Computed values

formula & symmetry & theory & result \\
\hline
orthorhombic CsH$_{2}$I & Pmmn & PBEsol & lowest optical phonon frequency at Γ (imaginary shown as negative) -157.5 cm⁻¹; direction-averaged optical dielectric constant 2.946; direction-averaged n(0) 1.716 \\
cubic SnNi$_{4}$Zr & F-43m & HSE06 & calculated bandgap energy 0.00 eV \\